[GGA-PBEsol] Mn2GaB2 [Cmmm]: calculated density = 7.473 g cm⁻³, average distance from each atom to its closest neighbor = 1.996 angstrom, lattice constant a = 2.891 angstrom, b lattice parameter = 11.01 angstrom, lattice constant c = 2.808 angstrom, average Ga-site bond length (2 nearest neighbors) = 2.277 angstrom
[GGA-PBEsol] SrNi2As2 [P4/nmm]: calculated density = 7.015 g cm⁻³, average distance from each atom to its closest neighbor = 2.558 angstrom, lattice constant a = 4.186 angstrom, lattice constant c = 9.585 angstrom, mean distance between the Ni site and its first-shell neighbors = 2.407 angstrom
[GGA-PBE] Ga2Al2Sb3As [Pm]: calculated density = 4.634 g cm⁻³, average distance from each atom to its closest neighbor = 2.579 angstrom, lattice constant a = 7.460 angstrom, b lattice parameter = 8.641 angstrom, lattice constant c = 7.464 angstrom, ∠(a, c) of the conventional cell = 109.3 deg
[GGA-PBE] Fe2Pt2Cu3 [I4/mmm]: calculated density = 12.48 g cm⁻³, average distance from each atom to its closest neighbor = 2.573 angstrom, lattice constant a = 2.751 angstrom, lattice constant c = 24.34 angstrom, average Cu-site bond length (12 nearest neighbors) = 2.634 angstrom